{"compound": "Mo2Pd3", "system": "(001)-cut slab, about 10 Å thick ({100} on the underlying cubic axes)", "method": "vdW-DF3-opt1", "electron work function [eV]": 4.5}
{"compound": "LaPdSb2", "space_group": "P4/nmm", "system": "(100) surface, 6.7 Å film", "method": "GGA-PBEsol", "electron work function [eV]": 3.9}
{"compound": "Sc4RhInGa2", "space_group": "R-3m", "system": "(11-20) surface, 4.7 Å film", "method": "optPBE-vdW", "electron work function [eV]": 3.6}
{"compound": "BaSbAs", "space_group": "P3m1", "system": "(11-20) surface, 9.6 Å film", "method": "MVS", "electron work function [eV]": 3.5}
{"compound": "VNi(110) surface", "space_group": "P4/nmm, #129", "system": "10.4 Å film", "method": "GGA-PBEsol", "electron work function [eV]": 4.8}
{"compound": "CaPtGa2(001) surface", "space_group": "Cmcm, #63", "system": "10.4 Å film", "method": "GGA-PBEsol", "electron work function [eV]": 4.1}
{"compound": "SrCaAuAg(110) surface", "space_group": "F-43m, #216", "system": "7.9 Å film", "method": "HISS", "electron work function [eV]": 2.7}
{"compound": "B1 thorium monocarbide(001) surface", "system": "7.9 Å film", "method": "HSE06", "electron work function [eV]": 3.0}